Calculated properties

r2SCAN ΔSCF on r2SCAN+rVV10 geometries run on W(110) (clean surface), surface W atom (bonded to 10 W, and to Mo of the adsorbate; level with the adsorbate-free surface's top heavy atom) beside reacted MoF6 (split into F4Mo (on W) and 2 × F (on W)), areal coverage of 0.88 per square nanometer (remark: its lab check passed, but had no case like this; other products may be lower) finished: W 4f7/2 core-level binding energy relative to EF (calibrated against one experimental peak) = 31.02 eV, ΔEB(W 4f7/2) relative to the substrate line = -0.37 eV, W 4f7/2 initial-state shift vs. the substrate line = -0.34 eV, W 4f7/2 XPS shift due to final-state effects, measured from the substrate's own peak = -0.03 eV
PBEsol ΔSCF on r2SCAN geometries run on amorphous Al2O3 capacitor with W(110) electrodes and 6.2 excess O atoms per nm², W atom (bonded to 2 O at 2.15 to 2.18 Å and 9 W at 2.63 to 3.14 Å; in the electrode's outer plane) in a stack (remark: atoms' shifts narrowly missed their lab check; one small model of the interface; the stack has a lower, rebuilt form) finished: W 4f7/2 core-level binding energy referenced to EF and calibrated against one experimental peak = 31.29 eV, W 4f chemical shift from the mean binding energy in the electrode interior = 0.13 eV, initial-state component of the tungsten 4f chemical shift from the mean peak position inside the electrode = 0.21 eV, final-state (screening) contribution to the W 4f binding-energy shift, referenced to the electrode-interior average = -0.08 eV
PBEsol ΔSCF on r2SCAN+rVV10 geometries run on CH3-functionalized α-cristobalite SiO2(101) with 4.9 Si–CH3 sites/nm², W atom (in F5W; bonded to 5 F, and to C of the surface) of reacted WF6 (split into CH3F5W (with CH3 from the slab, with no bond to the surface) and F (on Si)), areal coverage of 0.61 per square nanometer (remark: its lab check passed, but had no case like this; its calibration, in a metal, may not carry over; other products may be lower; less sure, as electrons probably drifted into a level that the hole pulls down; functionals disagree widely; less sure for a transition metal in a compound) finished: W 4f7/2 core ionization energy (relative to the vacuum level of the surface with no adsorbate, calibrated using one experimental peak) = 42.46 eV
r2SCAN ΔSCF run on amorphous HfO2 capacitor with W(110) electrodes and 6.2 excess O atoms per nm², W atom (bonded to 13 W at 2.51 to 3.17 Å; 2.3 Å into the electrode from the electrode's outer plane) in a stack (remark: atoms' shifts narrowly missed their lab check; one small model of the interface; the stack has a lower, rebuilt form) finished: W 4f7/2 core-level binding energy referenced to EF and calibrated against one experimental peak = 31.07 eV, W 4f chemical shift from the mean binding energy in the electrode interior = -0.01 eV
PBEsol ΔSCF on r2SCAN+rVV10 geometries run on bare C54-TiSi2(001), W atom (bonded to 6 F, and to 2 Si and Ti of the surface) of intact adsorbed WF6, coverage 0.64 per nm² (remark: its lab check passed, but had no case like this; the thin slab distorts; the surface is metastable, as it has a lower form; its calibration, in a metal, may not carry over; at best metastable, as a reacted form is lower; less sure for a transition metal in a compound) finished: W 4f7/2 core-level binding energy relative to EF (calibrated against one experimental peak) = 33.19 eV